DFT results

Q: What does r2SCAN ΔSCF on r2SCAN+rVV10 geometries give for an N atom (bonded to 2 C and Si, and to Al of the surface) of intact adsorbed SiMe2(NMe2)2 on clean Al(111) surface (at a coverage of 0.91/nm²) (remark: not checked against measurements)?
A: The initial-state part of the N 1s shift (relative to N bonded to 2 C and Si in gaseous SiMe2(NMe2)2, after adding the adsorbate-free surface's work function) is 2.77 eV.

Q: What does r2SCAN ΔSCF on r2SCAN+rVV10 geometries give for an N atom (in C9H24N3Zr; bonded to 2 C and Zr) of the adsorbed product of the step Zr(NEtMe)4 → Zr(NEtMe)3* + NEtMe* on bare TiN(100) (coverage 0.86 per nm²) (remark: its lab check passed, but had no case like this; the product may have lower forms)?
A: The N 1s CLS in the initial-state approximation, relative to the substrate peak is 0.45 eV.